Calculated properties

TASK on r2SCAN+rVV10 geometries predicts that 2H-MoTe<sub>2</sub>:C (P63/mmc, [C] = 5.4×10²⁰ cm⁻³, 2.08% of Te sites) (bulk layered compound, periodic impurities in the neutral charge state, lattice vectors from r2SCAN+rVV10 before doping, SOC off) (remark: not checked against measurements) has an energy of the conduction valley at K relative to the band edge in the undoped host of 0.027 eV, a doping-induced change in the K conduction-valley energy relative to the CBM of -0.037 eV, an energy of the K valence-band valley below the valence-band maximum in the undoped host of 0.040 eV and a doping-induced change in the depth of the K valence valley below the VBM of -0.083 eV.